Simulation summary

Formula	Space group	Theory	net magnetic moment μ [μB per atom]
Sc2Ni2Al	P4/mbm	GGA-PBE	0.0